Calculated properties

compound; space group; functional; density of states within about 0.2 eV of the Fermi level [states/eV per atom]
Mg2PdAg; P4/mmm, no. 123; LDA; 0.333